First-principles data

Calculations on the reaction Sn(acnac)* + F* + Hacnac(g) → Sn(acnac)2* + HF(g) (acnac = 4-iminopent-2-en-2-olate) at a top Sn atom (originally bonded to 6 F) on SnF4 (001) surface (periodic surface cell, 1.65 nm² in area) with r²SCAN+rVV10 (remark: not checked against measurements) yield a reaction energy for uptake of the ligand of -0.17 eV. Calculations on the aqueous cleavage of the Si-N bond of Si(CH3)(OH)2-NHSiH3 (a cluster model of SiCN) by OH⁻ with N(CH3)4⁺ (3 further explicit waters, etchant at 1 mol/L, its parts already together, associative path) with ωB97M-V/SMD//B3LYP-D4 (remark: this method missed its lab check; the change with temperature is unreliable; ωB97M-V's Si-N barriers are far below those from measured etch rates) yield a maximum Gibbs energy rise from the reactants or any minimum to a later transition state at 80 °C of 74.2 kJ/mol and a log10 of the Eyring rate constant per bond (s⁻¹) at 80 °C and 1 M preassociated etchant of 1.9. With r²SCAN+rVV10, we obtain for the MoSi2(110)/wz-AlN(0001)/MoSi2(110) stack in short circuit (8 cation planes thick, tetragonal MoSi2 strained to fit the film, abrupt single-domain model, polarized from bottom to top, with one N vacancy in the outermost layer at the bottom interface, one per 75 Å², neutral cell, planes counted from the interface that the polarization points away from) (remark: not checked against measurements; an electrode reconstructed) a cation–anion polar displacement along the film normal in cation plane 7 of 0.59 Å and a cation–anion polar displacement along the film normal in cation plane 8 of 0.62 Å. With ωB97X-D3(BJ), we obtain for the transition state of the gas-phase protolysis SiHCl2I + HI → SiCl2I2 + H2 (singlet path) an incipient H–H bond length of 0.92 Å and a Mayer bond-order index for the developing H-H bond of 0.42. Calculations on an O atom (neighbours Ga at 1.86 Å (which has 4 O), Zn at 1.92 Å (4 O), In at 2.15 Å (5 O); 2.91 Å from the defect) at an O vacancy (charge 0; the missing O was bonded to 3 In; nearest metals In at 1.7 Å, In at 2.0 Å, In at 2.3 Å, Ga at 3.0 Å and Ga at 3.5 Å) in amorphous indium gallium zinc oxide with an atomic ratio of In:Ga:Zn = 3:2:1 with r²SCAN (remark: not checked against measurements; a learned potential made the glass; with the core hole its sign may differ) yield an initial-state chemical shift of the O 1s binding energy from its mean in the defect-free film of 0.09 eV and an O 1s BE shift (initial state only, same atom, defective minus pristine) of 0.28 eV. Calculations on a short-circuited Mo(110)/wurtzite Al0.67Sc0.33N(0001)/Mo(110) capacitor (8 cation planes thick, ordered alloy with zigzag chains of the rarer cation, bcc Mo strained to fit the film, single domain, with Mg in place of all the outermost cations at its top interface, polarized away from the top interface) with LDA on r²SCAN+rVV10 geometries (remark: not checked against measurements) yield an out-of-plane electric field E_film (negative if opposed to the polarization P) of -1.7 MV/cm. Calculations on SiH4* → SiH3* + H* on Ru(10-15) already carrying 5.9 × 10¹⁴ Si adatoms/cm² (slab area 1.35 × 10⁻¹⁴ cm² per cell) with harmonic transition-state theory on optB88-vdW//rev-vdW-DF2 (remark: the same calculation in rev-vdW-DF2 missed its lab check on clean surfaces' barriers; it may split as it lands; no saddle was found on the path) yield a log10(kf/s⁻¹) at 200 °C of 12.6, a log10(kf/s⁻¹) at 300 °C of 12.7 and a log10(kf/s⁻¹) at 400 °C of 12.8. Calculations on a Zn atom (bonded to 4 O; 2.76 Å from the defect) at interstitial H (charge +1; as a hydroxyl; nearest metals Ga at 2.5 Å, Ga at 2.5 Å, Zn at 2.6 Å, In at 2.7 Å and In at 2.7 Å) in amorphous indium gallium zinc oxide with an atomic ratio of In:Ga:Zn = 2:1:2 with r²SCAN (remark: not checked against measurements; a learned potential made the glass; includes a lasting rearrangement of the glass; without the cell's charged background, about 0.2 eV higher per unit of positive charge; with the core hole its sign may differ) yield an initial-state chemical shift of the Zn 1s binding energy from its mean in the defect-free film of -0.13 eV and a Zn 1s BE shift (initial state only, same atom, defective minus pristine) of -0.33 eV. Calculations on the band of the scissor of CH2 bonded to C and N (mixed with the antisymmetric deformation of CH3 bonded to C; 5 modes per cell) at the reacting site after the step O-H* + Hf(NEt2)4 → O-Hf(NEt2)3* + HNEt2 on α-cristobalite SiO2(101) with 4.9 single silanols per nm² (1.6 nm² cell) with GGA-PBEsol (remark: not checked against measurements; the product may have lower forms) yield an infrared intensity per cell for polarization perpendicular to the surface of 4.7 km/mol. Calculations on zinc substituting for yttrium (ZnY) in cubic Y2O3 (Ia-3) (6-coordinate Y site, mean Y–O bond length 2.28 Å, spin-only moments 0 μB (charge -1) and 1 μB (charge -2)) with HSE (remark: it has rearranged away from the named sites; one charge is never the lowest (negative U); one vibration describes it poorly; the host also self-traps holes; such values missed their lab check) yield a free-to-bound emission linewidth at 0 K (hole capture in charge state -2) of 0.52 eV. With optB86b-vdW, we obtain for a 180°-twisted heterobilayer of MgCl2 atop PtS2 with the stacking sequence AbC AcB (site letters run upward, cations lowercase and anions uppercase, layers constrained to equal in-plane lattice constants) (remark: not checked against measurements) an interlayer gap Δz between the interfacial atomic planes of 3.054 Å, an electrostatic potential jump from the vacuum below to the vacuum above of 209.1 mV, an interlayer C-mode frequency (rigid-layer approximation) of 19.7 1/cm and a rigid-layer breathing mode frequency of 36.0 1/cm. With LAK ΔSCF on r²SCAN geometries, we obtain for an In atom (neighbours O at 2.02, 2.07, 2.09 and 2.13 Å; nearest metal In at 3.20 Å; 3.0 Å from the defect) at interstitial H (charge +1; as a hydroxyl; nearest metals Zn at 2.4 Å, In at 2.7 Å, In at 2.8 Å, In at 3.0 Å and In at 3.5 Å) in amorphous ternary oxide containing indium and zinc in a mole ratio of 5 to 1 (remark: not checked against measurements; a learned potential made the glass; without the cell's charged background, about 0.2 eV higher per unit of positive charge) an In 3d chemical shift in binding energy, referenced to the average of all In sites in the defect-free film of 0.35 eV.